When AlVRe₂ (space group F-43m, cubic) (+3% uniaxial strain along [001]) is calculated with CHGNet 0.3.0 (machine-learned potential), the strain energy per atom is -0.753 meV atom⁻¹ and the axial stress under uniaxial loading (tensile positive) is -0.576 GPa.
When bcc Fe (space group Im-3m) (+1% biaxial strain in the (001) plane) is calculated with MEAM (force field), the strain energy per atom is 1.635 meV atom⁻¹ and the mean in-plane stress σ_∥ (positive = tensile) is 2.233 GPa.
When InScGaAlO₆ (space group R3, rhombohedral) (+1.5% uniaxial strain along [0001]) is calculated with MACE-MPA-0 (machine-learned potential), the strain energy per atom is 1.856 meV atom⁻¹ and the axial stress under uniaxial loading (tensile positive) is 3.705 GPa.
We ran PET-OMat-S (machine-learned potential) on ScVAs₂ (space group R-3m, rhombohedral) (-1.6% biaxial strain in the (0001) plane) and found that its strain energy per atom is 3.889 meV atom⁻¹ and its mean in-plane stress σ_∥ (positive = tensile) is -2.236 GPa.
We ran PET-MAD-S 1.6 (machine-learned potential) on HfGeSi₄N₈ (space group I-4, tetragonal) (-1.5% biaxial strain in the (001) plane) and found that its strain energy per atom is 4.108 meV atom⁻¹ and its mean in-plane stress σ_∥ (positive = tensile) is -4.060 GPa.
We ran PBEsol on GeSi2 (space group Cm) (+1.5% biaxial strain in the (001) plane) and found that its strain energy per atom is 4.604 meV atom⁻¹ and its mean in-plane stress σ_∥ (positive = tensile) is 2.330 GPa.
When GaN (-1.5% biaxial strain in the (0001) plane) is calculated with PET-OMat-S+D3(BJ) (machine-learned potential), the strain energy per atom is 6.861 meV atom⁻¹ and the mean in-plane stress σ_∥ (positive = tensile) is -6.551 GPa.
We ran rev-vdW-DF2 on Sn₂S₃O₁₂ (space group R-3, rhombohedral) (-3% biaxial strain in the (0001) plane) and found that its strain energy per atom is 2.010 meV atom⁻¹ and its mean in-plane stress σ_∥ (positive = tensile) is -0.990 GPa.
We ran MACE-MPA-0 (machine-learned potential) on Li₂TaNbO₆ (space group R3, rhombohedral) (-4.5% uniaxial strain along [11-20], other dimensions held) and found that its strain energy per atom is 15.17 meV atom⁻¹ and its axial stress under uniaxial loading (tensile positive) is -10.34 GPa.
We ran r2SCAN on Ba₃ZrTi₂O₉ (space group P4/mmm, tetragonal) (+3% shear strain between [100] and [001]) and found that its strain energy per atom is 4.288 meV atom⁻¹ and its τ_shear is 3.404 GPa.
We ran PET-OMat-S (machine-learned potential) on Mn₂CoNiGe₂ (space group P-6m2, hexagonal) (-1% biaxial strain in the (0001) plane) and found that its strain energy per atom is 2.794 meV atom⁻¹ and its mean in-plane stress σ_∥ (positive = tensile) is -3.669 GPa.
We ran PET-MAD-S 1.6 (machine-learned potential) on TiO₂ (space group P3₂21, trigonal) (+1.6% uniaxial strain along [1-100], other dimensions held) and found that its strain energy per atom is 1.462 meV atom⁻¹ and its axial stress under uniaxial loading (tensile positive) is 1.494 GPa.
When RuCo3NiSi10 (space group Imm2) (+3% biaxial strain in the (001) plane) is calculated with r2SCAN (remark: doubtful), the strain energy per atom is 17.44 meV atom⁻¹.
When TaMoN2 (space group P-3m1) (-1.6% biaxial strain in the (10-10) plane) is calculated with PET-OMAD-S (machine-learned potential), the strain energy per atom is 10.88 meV atom⁻¹ and the mean in-plane stress σ_∥ (positive = tensile) is -10.63 GPa.
When HfVO₄ (space group Pc, monoclinic) (-0.75% biaxial strain in the (010) plane) is calculated with SevenNet-0 (machine-learned potential), the strain energy per atom is 0.933 meV atom⁻¹ and the mean in-plane stress σ_∥ (positive = tensile) is -1.810 GPa.
When TiTa₂NbC₄ (space group P2/m, monoclinic) (+1.6% uniaxial strain along [010], other dimensions held) is calculated with MACE-MPA-0 (machine-learned potential), the strain energy per atom is 5.092 meV atom⁻¹ and the axial stress under uniaxial loading (tensile positive) is 9.108 GPa.